{"compound": "tetragonal GdCu2Si2", "space_group": "I4/mmm, tetragonal", "method": "N12", "magnetic moment per atom [μ_B/atom]": 1.4}
{"compound": "orthorhombic MnRe5Cd2Ge4", "space_group": "Cmmm, orthorhombic", "method": "DFT (PBEsol)", "remark": "not the ground state", "magnetic moment per atom [μ_B/atom]": 0.2}
{"compound": "trigonal FeCoNi2", "space_group": "P-3m1, trigonal", "system": "(11-20) surface, 6.2 Å thick film", "method": "EV93", "magnetic moment per atom [μ_B/atom]": 1.5}
{"compound": "half-Heusler NiMnSb", "space_group": "F-43m, cubic", "system": "(110) surface, 8.2 Å thick film", "method": "DFT (PBEsol)", "magnetic moment per atom [μ_B/atom]": 1.3}
{"compound": "Sr2CuFeO3S", "space_group": "P4/nmm", "method": "r2SCAN meta-GGA", "remark": "doubtful: a reported test of magnetic order or of stability may not show what is said of it", "magnetic moment per atom [μ_B/atom]": 0.6}
{"compound": "bcc Fe", "space_group": "Im-3m", "system": "(110) surface, 5.9 Å film", "method": "r2SCAN meta-GGA", "magnetic moment per atom [μ_B/atom]": 2.8}
{"compound": "LiTbSe2", "space_group": "R-3m", "system": "(10-10) surface, 3.5 Å film", "method": "DFT (PBEsol)", "magnetic moment per atom [μ_B/atom]": 1.5}
{"compound": "orthorhombic HfCo6Ga5", "space_group": "Cmmm, orthorhombic", "system": "(010) surface, 12.2 Å thick film", "method": "HISS", "remark": "doubtful", "magnetic moment per atom [μ_B/atom]": 0.7}
{"compound": "MnCr2TaO8", "space_group": "Cmmm", "system": "(100) surface, 9.5 Å film", "method": "HSE06 hybrid DFT", "remark": "not the ground state", "magnetic moment per atom [μ_B/atom]": 0.7}
{"compound": "CoCu7", "space_group": "P21/m", "system": "(010) surface, 5.0 Å film", "method": "HSEsol", "remark": "doubtful: the result may owe much to the strain of another method's geometry", "magnetic moment per atom [μ_B/atom]": 0.3}
{"compound": "tetragonal CsFe2Sb2", "space_group": "I4/mmm, tetragonal", "method": "HSE06 hybrid DFT", "remark": "doubtful: the cells may differ in a second way, such as a distortion that only some of them made, so their differences needn't come from the stated change", "magnetic moment per atom [μ_B/atom]": 1.1}
{"compound": "MnNi2Al3", "system": "(110) surface slab, ca. 8 Å thick, outermost aluminum exchanged for zinc", "method": "DFT (PBEsol)", "magnetic moment per atom [μ_B/atom]": 0.5}